According to PBE, PtNiGe2 (Pmc21) has a lattice constant a of 3.596 Å, a lattice constant b of 6.052 Å, a lattice constant c of 5.605 Å, a density of 10.87 g/cm³, a mean distance to the nearest neighbour of 2.424 Å and a shortest distance between two atoms of 2.409 Å. At the PBEsol level, a Cd_{Mg} center in C14 Zn₂Mg (1 in 12) shows a lattice constant a of 5.139 Å, a lattice constant c of 8.333 Å, a mean distance from the doped site to its 16 nearest neighbours of 3.048 Å and a change in volume per atom of 0.042 %. At the LDA level, a Ti_{Mn} center in MnPtGa intermetallic (#194) (25% Ti) shows a lattice constant a of 4.280 Å, a lattice constant c of 5.262 Å, a mean distance from the doped site to its 14 nearest neighbours of 2.790 Å and a change in volume per atom of 1.374 %. According to PBEsol, scandium gallium nitride (Sc₂GaN₃) (#164) has a lattice constant a of 3.124 Å, a lattice constant c of 7.491 Å, a density of 5.289 g/cm³, a mean distance to the nearest neighbour of 2.183 Å and a shortest distance between two atoms of 2.156 Å. According to PBE, Ti substituting for Cr in NbCrN (P4/nmm) (1 in 8) has a lattice constant a of 3.038 Å, a lattice constant c of 7.400 Å, a mean distance from the doped site to its nearest neighbour of 2.125 Å and a change in volume per atom of 1.349 %. At the PBE+D3(BJ) level, a Nb_{Mo} center in MoWSSe₃ (#156) (1 in 4) shows a lattice constant a of 3.273 Å, a lattice constant c of 12.45 Å, a mean distance from the doped site to its 6 nearest neighbours of 2.502 Å and a change in volume per atom of 0.499 %. According to PBE, Ag₂CuAl₂ intermetallic (#12) has a lattice constant a of 8.832 Å, a lattice constant b of 3.861 Å, a lattice constant c of 6.362 Å, a density of 7.073 g/cm³, a mean distance to the nearest neighbour of 2.739 Å and a β of the conventional cell of 133.8 °. According to PBE, an Al_{Sn} center (next to 4 Ge) in Sn₃CGe₂ (#156) (1 in 12) has a lattice constant a of 4.078 Å, a lattice constant c of 10.27 Å, a mean distance from the doped site to its 4 nearest neighbours of 2.457 Å and a change in volume per atom of -2.503 %.